Simulation summary

## manganese titanium tin oxide Mn₃Ti₃Sn₂O₁₆ in Cm, no. 8
r2SCAN+U results
shear elastic modulus: 65.9 GPa
Young's modulus: 171 GPa
Poisson's ratio (μ): 0.29
ρ: 4.83 g/cm^3
bulk modulus (K): 136 GPa
elastic anisotropy (universal index): 0.49

## potassium tin selenide K₂Sn₂Se₅ in C2/c, no. 15
r2SCAN+rVV10 results
shear elastic modulus: 13.0 GPa
Young's modulus: 33.5 GPa
Poisson's ratio (μ): 0.28
ρ: 4.42 g/cm^3
bulk modulus (K): 24.7 GPa
elastic anisotropy (universal index): 0.73